Computed values

According to DFT-PBEsol, a Cs2SnF6(11-20) slab [P-3m1] (9.4 Å thick layer) has an average nearest-neighbor distance of 2.196 angstrom, an extent of the slab's atomic coordinates along the surface normal of 8.960 angstrom and a closest atom–atom distance of 1.946 angstrom.
At the DFT-PBE level, a zircon-type ScPO4(110) slab [I4_1/amd] (7.1 Å thick layer) shows an average nearest-neighbor distance of 1.656 angstrom, an extent of the slab's atomic coordinates along the surface normal of 6.526 angstrom and a closest atom–atom distance of 1.548 angstrom.
According to r2SCAN+D3(BJ), a sheet of BaSnF4 [P4/nmm] (1 layer) has an average nearest-neighbor distance of 2.323 angstrom, a distance between the outermost atomic planes of 8.318 angstrom and a cell parameter a of 4.313 angstrom.
According to DFT-PBE, a CsCl-type VFe(110) slab (12.2 Å thick layer) (remark: doubtful) has an average nearest-neighbor distance of 2.438 angstrom, an extent of the slab's atomic coordinates along the surface normal of 10.27 angstrom and a closest atom–atom distance of 2.324 angstrom.
According to DFT-PBE, a (110)-cut slab of NaBi (~7 Å slab cut parallel to {100} of the cubic parent structure, with Li occupying the outermost Na sites) has an average nearest-neighbor distance of 3.355 angstrom, a distance between the outermost atomic planes of 4.713 angstrom and a substituent–host NN distance in the slab of 3.338 angstrom.
At the DFT-r2SCAN level, a Na2TeO3(100) slab [Pma2] (5.3 Å thick layer) shows an average nearest-neighbor distance of 2.077 angstrom and an extent of the slab's atomic coordinates along the surface normal of 3.022 angstrom.
At the DFT-PBE level, the (001) surface of ZrSi2 [Cmcm] (9.2 Å film) shows an average nearest-neighbor distance of 2.540 angstrom, an extent of the slab's atomic coordinates along the surface normal of 7.605 angstrom and a closest atom–atom distance of 2.371 angstrom.
According to DFT-PBE, a hcp Cu(0001) slab (6.3 Å thick layer) (remark: doubtful) has an average nearest-neighbor distance of 2.557 angstrom.
According to DFT-PBE, a (10-10)-cut slab of AlN (≈14 Å thick, Al → Ga substitution at the outermost Al sites) has an average nearest-neighbor distance of 1.873 angstrom, a distance between the outermost atomic planes of 11.73 angstrom and a substituent–host NN distance in the slab of 1.817 angstrom.
At the DFT-PBEsol level, a (110) slab of thortveitite (Sc2Si2O7) [C2/m] (10.2 Å thick layer) shows an average nearest-neighbor distance of 1.718 angstrom, an extent of the slab's atomic coordinates along the surface normal of 9.273 angstrom and a closest atom–atom distance of 1.626 angstrom.
According to DFT-PBE, a M'-YTaO4(010) slab [P2/c] (5.5 Å thick layer) has an average nearest-neighbor distance of 1.947 angstrom, an extent of the slab's atomic coordinates along the surface normal of 4.567 angstrom and a closest atom–atom distance of 1.837 angstrom.
At the DFT-PBEsol level, the (010) surface of W2GeSi3 [Amm2] (4.6 Å film) shows an average nearest-neighbor distance of 2.550 angstrom, an extent of the slab's atomic coordinates along the surface normal of 3.055 angstrom and a closest atom–atom distance of 2.522 angstrom.
At the DFT-PBEsol level, a ZrSiC2(10-10) slab [P6_3mc] (8.5 Å thick layer) shows an average nearest-neighbor distance of 1.922 angstrom, an extent of the slab's atomic coordinates along the surface normal of 8.299 angstrom and a closest atom–atom distance of 1.803 angstrom.
At the DFT-PBE level, an IrNi2Au(110) slab [Pmmm] (6.5 Å thick layer) shows an average nearest-neighbor distance of 2.552 angstrom, an extent of the slab's atomic coordinates along the surface normal of 4.664 angstrom and a closest atom–atom distance of 2.460 angstrom.
At the DFT-r2SCAN level, an ordered AlP0.5As0.25Sb0.25(11-20) slab [R3m] (4.1 Å thick layer) shows an average nearest-neighbor distance of 2.347 angstrom, an extent of the slab's atomic coordinates along the surface normal of 3.051 angstrom and a closest atom–atom distance of 2.286 angstrom.
At the r2SCAN+D3(BJ) level, a sheet of SnSSe [Pm] (1 layer) shows an average nearest-neighbor distance of 2.614 angstrom, a distance between the outermost atomic planes of 3.257 angstrom, a cell parameter a of 3.743 angstrom and a lattice parameter b of 12.93 angstrom.
At the DFT-PBE level, a Sc2TiSiO7(010) slab [Cm] (4.4 Å thick layer) shows an average nearest-neighbor distance of 1.783 angstrom, an extent of the slab's atomic coordinates along the surface normal of 3.132 angstrom and a closest atom–atom distance of 1.626 angstrom.
According to DFT-PBE, an In4AlN2Sb3(11-20) slab [R3m] (6.2 Å thick layer) has an average nearest-neighbor distance of 2.393 angstrom, an extent of the slab's atomic coordinates along the surface normal of 5.252 angstrom and a closest atom–atom distance of 2.108 angstrom.
At the DFT-PBEsol level, a CoCuAl(110) slab [F-43m] (7.7 Å thick layer) shows an average nearest-neighbor distance of 2.348 angstrom, an extent of the slab's atomic coordinates along the surface normal of 5.670 angstrom and a closest atom–atom distance of 2.293 angstrom.
At the DFT-PBE level, a wurtzite CdS(11-20) slab [P6_3mc] (12.6 Å thick layer) shows an average nearest-neighbor distance of 2.518 angstrom, an extent of the slab's atomic coordinates along the surface normal of 10.77 angstrom and a closest atom–atom distance of 2.468 angstrom.
At the DFT-PBEsol level, a TaNbC(11-20) slab [P3m1] (6.2 Å thick layer) shows an average nearest-neighbor distance of 2.103 angstrom, an extent of the slab's atomic coordinates along the surface normal of 4.540 angstrom and a closest atom–atom distance of 2.071 angstrom.
According to DFT-PBEsol, a RuCoGeSi(100) slab [P2_1] (4.6 Å thick layer) has an average nearest-neighbor distance of 2.348 angstrom, an extent of the slab's atomic coordinates along the surface normal of 3.586 angstrom and a closest atom–atom distance of 2.319 angstrom.
According to DFT-PBEsol, the (10-10) surface of Ga3ScAl2N6 [P31m] (9.7 Å film) has an average nearest-neighbor distance of 1.879 angstrom, an extent of the slab's atomic coordinates along the surface normal of 8.281 angstrom and a closest atom–atom distance of 1.791 angstrom.
At the DFT-PBEsol level, the (010) surface of TaW [Cmm2] (9.2 Å film) shows an average nearest-neighbor distance of 2.722 angstrom, an extent of the slab's atomic coordinates along the surface normal of 6.905 angstrom and a closest atom–atom distance of 2.676 angstrom.
At the DFT-PBEsol level, a TiSe(100) slab [Pnma] (6.4 Å thick layer) shows an average nearest-neighbor distance of 2.482 angstrom, an extent of the slab's atomic coordinates along the surface normal of 6.643 angstrom and a closest atom–atom distance of 2.443 angstrom.
At the DFT-PBE level, a (010)-cut slab of ordered Mg0.25Zn0.75O (~8 Å thick ({110} of the parent tetragonal lattice), outermost Zn replaced by Cd) shows an average nearest-neighbor distance of 1.976 angstrom, a distance between the outermost atomic planes of 7.245 angstrom and a substituent–host NN distance in the slab of 2.203 angstrom.
At the DFT-PBEsol level, a (100) film of HfSi (about 14 Å thick, with Zr for the outermost Hf) shows an average nearest-neighbor distance of 2.550 angstrom, a distance between the outermost atomic planes of 12.21 angstrom and a substituent–host NN distance in the slab of 2.606 angstrom.
According to DFT-PBE, a L11 NiCu(11-20) slab (5.0 Å thick layer) has an average nearest-neighbor distance of 2.429 angstrom, an extent of the slab's atomic coordinates along the surface normal of 3.714 angstrom and a closest atom–atom distance of 2.402 angstrom.
According to DFT-PBE, an InBi(110) slab [F-43m] (14.5 Å thick layer) has an average nearest-neighbor distance of 2.954 angstrom, an extent of the slab's atomic coordinates along the surface normal of 12.75 angstrom and a closest atom–atom distance of 2.942 angstrom.
According to DFT-PBE, an ordered Ga0.6Al0.4P0.4As0.6(11-20) slab [R3m] (8.0 Å thick layer) has an average nearest-neighbor distance of 2.409 angstrom, an extent of the slab's atomic coordinates along the surface normal of 6.698 angstrom and a closest atom–atom distance of 2.331 angstrom.
According to DFT-PBEsol, an atomically thin sheet of Ta2NbVTeSe7 has an average nearest-neighbor distance of 2.552 angstrom, a distance between the outermost atomic planes of 3.531 angstrom, a cell parameter a of 6.858 angstrom, a lattice parameter b of 11.90 angstrom, a Nb–neighbour distance averaged over the 6 closest atoms of 2.581 angstrom and a V–neighbour distance averaged over the 6 closest atoms of 2.544 angstrom.